PET-OMat-S (machine-learned potential) run on CoPd5 [Cmmm] finished: average volume per atom = 14.7 Å^3/atom
PET-MAD-S 1.6 (machine-learned potential) run on tetragonal IrPd2 intermetallic [I4/mmm, #139], pressurized to 8 GPa finished: average volume per atom = 14.1 Å^3/atom
vdW-DF-cx run on WTe3 [Cmcm] finished: average volume per atom = 25.1 Å^3/atom
PET-OMAD-S (machine-learned potential) run on monoclinic Ba2Ag2Zn4GaPb [C2, #5] finished: average volume per atom = 23.2 Å^3/atom
SevenNet-0 (machine-learned potential) run on orthorhombic PdNiCuSn intermetallic [Pmmm, #47] finished: average volume per atom = 14.6 Å^3/atom
PBEsol run on TiAgPtAl [I-4m2] finished: average volume per atom = 15.4 Å^3/atom
PBEsol run on tetragonal CuAl8 intermetallic [I4/mmm, #139] finished: average volume per atom = 15.5 Å^3/atom
LDA run on tetragonal vanadium selenide (V5Se4) [I4/m, #87] finished: average volume per atom = 15.1 Å^3/atom
HSE06 run on Nb2In [Cmcm] finished: average volume per atom = 18.9 Å^3/atom
PBEsol run on BaAgAlF6 [P312] finished: average volume per atom = 16.2 Å^3/atom
optPBE-vdW run on Pt2NiIrAl6 [P3m1] finished: average volume per atom = 15.8 Å^3/atom
HISS run on cubic chromium germanide (Cr7Ge) [Pm-3, #200], ε_biax = +2% in the (111) plane finished: average volume per atom = 11.4 Å^3/atom
r²SCAN run on rhombohedral Mo6Al7 intermetallic [R-3m, #166], under uniaxial strain of -1% in the [0001] direction finished: average volume per atom = 14.7 Å^3/atom
MS1 run on trigonal cesium gallium cadmium chloride (CsGaCdCl6) [P312, #149] finished: average volume per atom = 32.9 Å^3/atom
SevenNet-l3i5 (machine-learned potential) run on rhombohedral ordered Na0.8Li0.2I [R-3m, #166], ε_biax = -1% in the (11-20) plane finished: average volume per atom = 32.9 Å^3/atom
HSE06 run on Ag2SbOF5 [Imm2] (remark: doubtful: two programs disagree under PBEsol) finished: average volume per atom = 19.8 Å^3/atom